Computed values

DFT (r2SCAN) run on additional Cl atom in a-Ti37Al27C36, ensemble average over cells (remark: not checked against measurements; a learned potential made the glass) finished: zero-point correction to the activation energy of permeation (from Cl2 gas) = 0.02 eV
r2SCAN on HSE06 geometries run on theta-aluminium oxide, F substitutional on O, charge 0, spin 1/2, on the O site with 3 Al at a mean 1.79 Å, about Cs symmetry, nucleus: Al with 6 O at 1.87 to 2.00 Å, 3.35 Å from the atom with the most spin, mean of 2 alike (remark: this charge is never the stable one; the isotropic part lacks core polarization) finished: isotropic ²⁷Al hyperfine coupling a = 19.9 MHz, axial ²⁷Al hyperfine coupling b (A∥ = a + 2b) = 1.08 MHz
collision-limit rate theory on ωB97M-V//ωB97X-D3(BJ) run on homogeneous gas reaction in which ScBr3 and Al(CH3)3 swap ligands to yield Sc(CH3)Br2 and Al(CH3)2Br (remark: not checked against measurements; no saddle was found, and the real rate may be far lower; the pair may be trapped as a complex) finished: log10 of an upper bound on the rate constant in cm³ molecule⁻¹ s⁻¹ (100 °C, high-pressure limit) = -13.9, log10 of an upper bound on the rate constant in cm³ molecule⁻¹ s⁻¹ (200 °C, high-pressure limit) = -12.6, log10 of an upper bound on the rate constant in cm³ molecule⁻¹ s⁻¹ (300 °C, high-pressure limit) = -11.7, log10 of an upper bound on the rate constant in cm³ molecule⁻¹ s⁻¹ (400 °C, high-pressure limit) = -11.1
rev-vdW-DF2//r2SCAN+rVV10 run on bare GaAs(110), etch step HCl(g) → Cl (on 1 Ga) + H (on 1 As) (HCl splitting its H-Cl bond, starting over Ga and As), 1.35 nm² cell (remark: not checked against measurements) finished: adsorption energy before reaction (negative if bound) = -0.26 eV, reaction energy (from the separated reactants to the product) = -1.15 eV
transition-state theory on ωB97M-V//r2SCAN+rVV10 run on amorphous SiO2 with 4.1 OH per nm², ZrCl4 adsorbed, 1.45 nm² cell (remark: not checked against measurements; one patch of a glass that a learned potential made; the slab has a lower form) finished: Arrhenius activation energy of molecular desorption (250 °C) = 1.31 eV, log10 of the rate constant of molecular desorption in s⁻¹ (150 °C) = 1.7, log10 of the rate constant of molecular desorption in s⁻¹ (250 °C) = 4.8, log10 of the rate constant of molecular desorption in s⁻¹ (350 °C) = 6.8, log10 of the rate constant of molecular desorption in s⁻¹ (450 °C) = 8.2
LAK + Boltzmann transport run on C40 VSi2(0001) with a flat, clean surface, primitive surface unit cell (remark: the same calculation in r2SCAN missed its lab check on pure metals; a lower electronic state was found but not used) finished: diffuseness 1 - p of electron scattering (share of drift momentum lost, 0 if specular) = 0.078, added resistivity times thickness per surface of a thick film (averaged over current directions) = 1.93 μΩ cm nm, added resistivity times thickness per surface of a thick film (current along the less resistive of two perpendicular surface axes) = 1.40 μΩ cm nm, added resistivity times thickness per surface of a thick film (current along the more resistive of two perpendicular surface axes) = 2.47 μΩ cm nm, diffuseness 1 - p of electron scattering (share of drift momentum lost, 0 if specular) (before relaxation) = 0.097, added resistivity times thickness per surface of a thick film (if it were fully diffuse) = 24.87 μΩ cm nm
DFT (r2SCAN) run on aluminum (Fm-3m), free-standing (111) slab, 0.69 nm thick,, 3 ML thick finished: relaxed interlayer spacing (layers 1 and 2 from the top) = 2.287 Å, relaxed interlayer spacing (layers 2 and 3 from the top) = 2.287 Å
transition-state theory on r2SCAN-D4//PBE0-D3(BJ) run on the gas-phase reaction SiMe3(NHSiMe3) + HF → SiMe3F + SiMe3(NH2) (remark: not checked against measurements; the barrier from the reactants' complex may be much higher) finished: log10 of the rate per molecule in s⁻¹ under 100 Pa of the co-reactant (200 °C) = -1.9, log10 of the rate per molecule in s⁻¹ under 100 Pa of the co-reactant (300 °C) = -1.2, log10 of the rate per molecule in s⁻¹ under 100 Pa of the co-reactant (400 °C) = -0.7